Computed values

We ran rev-vdW-DF2 on an ordered monolayer of the sulfonic acid C8H18O3S (R-SO3H → RSO3* + ½ H2, R = octyl) on bare Ag(111) (3.97 molecules per nm², 2 per cell) (remark: this kind of calculation missed its lab check) and found that its monolayer thickness d between the uppermost atoms of the uncoated substrate and of the molecules, neglecting H is 10.5 Å.
We ran r²SCAN on a Ga atom (bonded to 4 O; to 5 O without the defect; 3.49 Å from the defect) at interstitial H (charge -1; as a hydroxyl; nearest metals Ga at 2.6 Å, In at 2.6 Å, In at 2.6 Å, Ga at 3.1 Å and In at 3.2 Å) in amorphous InGaO_x (In/Ga = 1/1) (remark: such values missed their lab check; a learned potential made the glass; it may ionize in a larger cell; metals trap two of the electrons, and in HSE06 such forms are almost never as stable as charge +1; includes a lasting rearrangement of the glass) and found that its ⁷¹Ga quadrupolar coupling constant C_Q is -21.5 MHz and its η (EFG) is 0.58.